Computed values

Calculations on an As atom (bonded to 3 C, and to Cu of the surface) of intact adsorbed AsMe3 on clean Cu(111) (coverage 1.14 × 10¹⁴ cm⁻²) with RPBE ΔSCF on r²SCAN+rVV10 geometries (remark: not checked against measurements) yield a core-level As 3d5/2 binding-energy shift (relative to As bonded to 3 C in gaseous AsMe3, after adding the adsorbate-free surface's work function) of -0.57 eV. With r²SCAN ΔSCF on r²SCAN+rVV10 geometries, we obtain for an As atom (bonded to 3 H, and to Hf of the surface) of intact adsorbed AsH3 on amorphous HfO₂ bearing 6.7 fluorine atoms per square nanometer (coverage 0.84 × 10¹⁴ cm⁻²) (remark: not checked against measurements; one small patch, and a learned potential made the glass; the surface is metastable, as it has a lower form; a bond of the surface opens) an As 3d5/2 binding energy shift relative to As bonded to 3 H in gas-phase AsH₃ of 0.10 eV, an initial-state part of BE(As 3d5/2) − BE(3d5/2 of As bonded to 3 H in AsH₃ gas) of 1.42 eV and a core-hole screening part of the As 3d5/2 CLS relative to As coordinated to 3 H in an isolated AsH₃ molecule of -1.32 eV.